Computed values

Crystal; Space group; System; Method; Remark; Result
B3 beryllium selenide; -; I_Se defect, doped with 6.25% iodine; DFT-r2SCAN; -; "unit cell dimension a 5.198 Å; mean dopant–neighbour distance over the 4 closest atoms 2.578 Å; change in average atomic volume 2.080 %"
Mg2Ge (magnesium germanide); P4/nmm, No. 129; Cd_Mg defect (12-fold site), substituted fraction x = 1/16; DFT (LDA); -; density of states N(E) averaged over approximately EF ± 0.4 eV 0.268 states/eV per atom
ordered Ge0.5Si0.5O2; P-421m, No. 113; neutral V_Si defect, supercell of 24 atoms; DFT (LDA); doubtful: the moment doesn't fit the electron count, so bands are partly filled on this k-mesh; "total magnetic moment per cell 3.113 Bohr magnetons; maximum atom-resolved spin moment 0.543 Bohr magnetons"
Co3Ti5; P63/mcm, No. 193; neutral V_Co defect, Ti-rich environment, 32 atoms per supercell; DFT-r2SCAN; -; formation energy 1.06 eV
MgHf2Rh4Zn; R-3m; neutral Rh-on-Zn antisite, 32-atom cell; DFT-r2SCAN; -; "average outward movement of the atoms coordinating the defect site 0.064 Å; maximum host-atom displacement 0.066 Å"
S4SnZr; C2/c, No. 15; atomically thin sheet, 1L; DFT (LDA); -; valence band maximum below the vacuum level 6.88 eV
O8TiVW2; Imm2, No. 44; neutral v_W defect (site 1 of 2), supercell of 36 atoms; DFT-r2SCAN; -; "density of states N(E) averaged over approximately EF ± 0.4 eV 0.246 states/eV per atom; degree of spin polarisation around EF 48.53 %; total magnetic moment per cell 6.899 Bohr magnetons; maximum atom-resolved spin moment 1.758 Bohr magnetons"
CSnY2; R-3m, No. 166; -; r2SCAN+D3(BJ); -; ΔHf -0.73 eV/atom
Ge6TaZr2; C222, No. 21; (001) surface, t_film = 20.8 Å; HISS; -; WF 3.71 eV
BiCuYb; P63mc, No. 186; (10-10) surface, t_film = 4.0 Å; DFT-HSE06; doubtful: it includes the strain energy of another functional's geometry; surface energy γ 0.73 J/m^2
InAl3B4As8; Cm; neutral As-on-B antisite (site 2 of 4), 48-atom cell; DFT-r2SCAN; -; density of states N(E) averaged over approximately EF ± 0.4 eV 0.088 states/eV per atom
HfMg3Pd4; P4/mmm, No. 123; (110) surface, t_film = 9.2 Å; DFT-PBEsol; -; WF 4.07 eV